- Sr₆SnPbNF [F4̄3m, no. 216]: SG4 average volume per atom 28.1 Å³ per atom
- MgCdZnO₃ [P3m1, no. 156]: PBEsol+D3 average volume per atom 13.2 Å³ per atom
- KNa₂LaI₆ [R3, no. 146]: SevenNet-l3i5+D3(BJ) (machine-learned potential) average volume per atom 41.3 Å³ per atom
- In₃Te₄ [R3̄m, no. 166]: SCAN+rVV10 average volume per atom 30.8 Å³ per atom